{"compound": "Ge2SSe", "space_group": "R-3m", "method": "SevenNet-l3i5 (machine-learned potential)", "frequency of the lowest Γ-point optical mode (negative values denote imaginary frequencies) [cm-1]": -107.5}
{"compound": "Be3In", "space_group": "P-6m2", "system": "in the Be3Al lattice", "method": "MACE-MPA-0 (machine-learned potential)", "remark": "doubtful: it relaxed to a cell whose proportions differ from the given one's by over 8%", "frequency of the lowest Γ-point optical mode (negative values denote imaginary frequencies) [cm-1]": 147.8}
{"compound": "WSSe", "system": "sheet, -0.75% in-plane biaxial strain", "method": "GGA-PBEsol", "frequency of the lowest Γ-point optical mode (negative values denote imaginary frequencies) [cm-1]": 203.1}
{"compound": "Ga2TeSe", "space_group": "R3m", "system": "-1.5% biaxial strain in the (0001) plane", "method": "DFT-LDA", "frequency of the lowest Γ-point optical mode (negative values denote imaginary frequencies) [cm-1]": 50.37}
{"compound": "cubic Laves phase HfW2", "method": "GGA-PBE", "frequency of the lowest Γ-point optical mode (negative values denote imaginary frequencies) [cm-1]": 128.0}
{"compound": "CdHg4Se5", "space_group": "Imm2", "method": "Stillinger-Weber (force field)", "frequency of the lowest Γ-point optical mode (negative values denote imaginary frequencies) [cm-1]": 41.01}
{"compound": "MgZnSe2", "space_group": "P3m1", "method": "SevenNet-l3i5+D3(BJ) (machine-learned potential)", "frequency of the lowest Γ-point optical mode (negative values denote imaginary frequencies) [cm-1]": 44.00}
{"compound": "sodium arsenide", "space_group": "P63/mmc", "system": "in the Na3Sb lattice", "method": "GGA-PBEsol", "frequency of the lowest Γ-point optical mode (negative values denote imaginary frequencies) [cm-1]": 51.56}
{"compound": "4H-silver", "system": "uniaxially strained by +1.5% along [1-100], zero transverse strain", "method": "SCC-DFTB (tight binding)", "frequency of the lowest Γ-point optical mode (negative values denote imaginary frequencies) [cm-1]": 31.74}
{"compound": "tetragonal zirconium oxysulfide", "space_group": "P4/nmm", "system": "-3% [110] uniaxial strain", "method": "GGA-PBE", "frequency of the lowest Γ-point optical mode (negative values denote imaginary frequencies) [cm-1]": 159.8}
{"compound": "gallium antimonide", "space_group": "I-4m2", "system": "uniaxially strained by -2.25% along [110], zero transverse strain", "method": "GGA-PBEsol", "frequency of the lowest Γ-point optical mode (negative values denote imaginary frequencies) [cm-1]": 55.80}
{"compound": "Sb2Se2Te", "system": "sheet, +3% in-plane biaxial strain", "method": "DFT-LDA", "frequency of the lowest Γ-point optical mode (negative values denote imaginary frequencies) [cm-1]": 49.06}